Simulation summary

## amorphous SiO$_2$ with 1.4 free OH per nm², ligand transfer O* + SO2Cl2 → O-SO2Cl* + Cl*, which hands Cl to a top Si atom (originally bonded to 4 O), 1.45 nm² slab cell
transition-state theory on r²SCAN+rVV10 results
remark: not checked against measurements; one patch of a glass that a learned potential made; the site is in a strained three-membered ring; the surface is metastable, as it has a lower form
common logarithm of the reaction frequency per free site in s⁻¹ at 150 °C, gas supplied at 1 Torr: -18.5
common logarithm of the reaction frequency per free site in s⁻¹ at 250 °C, gas supplied at 1 Torr: -14.8
common logarithm of the reaction frequency per free site in s⁻¹ at 350 °C, gas supplied at 1 Torr: -12.4
log10 k$_{ads}$→TS (s⁻¹) at 150 °C, adsorbed state as reactant: -13.3
log10 k$_{ads}$→TS (s⁻¹) at 250 °C, adsorbed state as reactant: -8.4
log10 k$_{ads}$→TS (s⁻¹) at 350 °C, adsorbed state as reactant: -5.1

## Si(100)-(2×1), with one Cl on each dimer atom, etch step (*Ge)2SiCl2 + Cl2(g) → (*Ge)SiCl3 + *GeCl (Cl2 breaking the Si-Ge back bond; once the site has reacted with 1 Cl2; Ge in place of two of the site's Si neighbours), 1.18 nm² cell
transition-state theory on HSE06-D3(BJ)//r²SCAN+rVV10 results
remark: r2SCAN+rVV10 missed its lab check on barriers; a lower path may exist; includes the strain of a crowded layer
common logarithm of the reaction frequency per free site in s⁻¹ at 25 °C, gas supplied at 1 Torr: -5.3
common logarithm of the reaction frequency per free site in s⁻¹ at 250 °C, gas supplied at 1 Torr: -2.0
common logarithm of the reaction frequency per free site in s⁻¹ at 600 °C, gas supplied at 1 Torr: -0.1
log10 k$_{ads}$→TS (s⁻¹) at 25 °C, adsorbed state as reactant: 1.3
log10 k$_{ads}$→TS (s⁻¹) at 250 °C, adsorbed state as reactant: 5.6

## clean silicon(001)-2×1 with its top two layers of germanium, reaction AsH3(g) → AsH2* + H* (dissociative adsorption) at the two atoms of one dimer (bare Ge and bare Ge), in-plane supercell area 2.36 nm²
transition-state theory on HSE06-D3(BJ)//r²SCAN+rVV10 results
remark: r2SCAN+rVV10 missed its lab check on barriers
log10 of the number of barrier crossings per second per free site from the gas at 1 Torr, 400 °C: 2.9
log10 of the number of barrier crossings per second per free site from the gas at 1 Torr, 600 °C: 2.8
log10 of the number of barrier crossings per second per free site from the gas at 1 Torr, 800 °C: 2.8
log10 of the number of barrier crossings per second per free site from the gas at 1 Torr, 1000 °C: 2.9
log10 k$_{ads}$→TS (k in s⁻¹) at 400 °C: 6.1
log10 k$_{ads}$→TS (k in s⁻¹) at 600 °C: 7.6